Computed values

## Cl_i in amorphous InGaZnO4 generated with a cooling rate of 3 K/ps, site-averaged value
r2SCAN + transition-state theory results
remark: a learned potential made the glass; not checked against measurements; a lower hop is often missed; one hop doesn't show how mobile it is
log10 of the lowest-barrier hop rate per second, charge -1, Cl moving to another site, at 100 °C: -3.4
log10 of the lowest-barrier hop rate per second, charge -1, Cl moving to another site, at 250 °C: 1.2
log10 of the lowest-barrier hop rate per second, charge -1, Cl moving to another site, at 400 °C: 3.7